According to OFR2, a neutral interstitial Li atom (Liᵢ) in monoclinic Al₂In₃NP₄ (Cm) (30-atom supercell) has a theoretical maximum gap around the Fermi energy of 0.591 eV and a theoretical occupied-unoccupied gap of 0.000 eV.
According to MACE-MPA-0 (machine-learned potential), a N-on-S substitution (N_{S}) (site 1 of 5) in monoclinic Zn₆HgS₅Se₂ (Cm) (on 1 of 15 sublattice sites) has a ΔE_sub of 2.83 eV.
According to HSE, a neutral As-on-Pt antisite (next to 1 As) in Ba2Pt8As (Cm) (33-atom cell, from the pure elements) (remark: doubtful: it includes the strain energy of another functional's geometry) has a formation enthalpy of 0.01 eV.
At the r²SCAN level, a neutral missing Ta atom (v_{Ta}) (site 2 of 2) in trigonal Ta₂Hf₃S₃Se₇ (P3m1) (supercell size: 45 atoms, reference: pure elements) (remark: doubtful: it includes the strain energy of another functional's geometry) shows a formation enthalpy of 3.49 eV.